1. tetragonal SrS·2H2O (P4mm): r²SCAN+rVV10 D_calc 2.89 g/cm³, E_hull (compound itself excluded from the hull) 12 meV per atom, E_coh per atom 3.92 eV atom⁻¹
2. cubic Be3SiB2 (Pn-3m): PBE D_calc 2.48 g/cm³, E_hull (compound itself excluded from the hull) 35 meV per atom, E_coh per atom 4.72 eV atom⁻¹, total DOS at the Fermi energy 0.06 per eV per atom